vdW-DF2 gives La2C2N4ClF (space group Pm) a formation energy of -1.71 eV/atom. optB88-vdW predicts that BaZn4Si3 (space group P4/mmm) has a formation energy of -0.23 eV/atom. HSE06 gives ZrNbW2C2 (space group Pm) (remark: doubtful: it includes the strain energy of another functional's geometry) a formation energy of -0.40 eV/atom. LDA predicts that A15 Mo3Pt (space group Pm-3n) has a formation energy of -0.13 eV/atom. LDA predicts that Ta2C (space group P-31m) (remark: doubtful: it includes the strain energy of another functional's geometry) has a formation energy of -0.59 eV/atom. In the lab, Ta2C (P-3m1) shows a formation enthalpy of -197.5 kJ/mol (298 K). PBEsol predicts that MgCdZn2Se4 (space group I-42m) has a formation energy of -0.77 eV/atom. PET-OMat-S (machine-learned potential) gives ZnNi2Cu3 (space group P6/mmm) a formation energy of 0.10 eV/atom. SevenNet-0 (machine-learned potential) predicts that ZnBi2TiO6 (space group R3) has a formation energy of -1.84 eV/atom. vdW-DF2 predicts that Ag5InF8 (space group I-4) has a formation energy of -1.73 eV/atom. mBEEF predicts that Ta2Ti3Ni (space group R-3m) (remark: doubtful: it includes the strain energy of another functional's geometry) has a formation energy of -0.05 eV/atom. PET-MAD-S 1.6 (machine-learned potential) predicts that Sc3Rh2Pt (space group P4/mmm) has a formation energy of -1.18 eV/atom. rev-vdW-DF2 predicts that Ga2Al2AsSb3 (space group P3m1) (remark: doubtful: it includes the strain energy of another functional's geometry) has a formation energy of -0.16 eV/atom. PBEsol predicts that Ta3Sn (space group P4/mmm) has a formation energy of -0.02 eV/atom. SCAN gives Ba2BiNbO6 (space group R-3) (remark: doubtful: it includes the strain energy of another functional's geometry) a formation energy of -2.74 eV/atom. r²SCAN gives CsRbAlGaS4 (space group C2) a formation energy of -1.40 eV/atom. WC predicts that Sc2Te2S (space group C2/c) (remark: doubtful: it includes the strain energy of another functional's geometry) has a formation energy of -1.40 eV/atom.